| Compound | System | Theory | Remark | Initial-state contribution to the Ga 1s binding energy shift from the average over Ga atoms in the defect-free film [eV] |
|---|---|---|---|---|
| amorphous-phase Ga2O3 | Ga atom (neighbours O at 1.87, 1.90, 1.91, 1.96 and 1.99 Å; nearest metal Ga at 2.88 Å), quenched sample no. 2, free of defects | r²SCAN | not checked against measurements; a learned potential made the glass | -0.08 |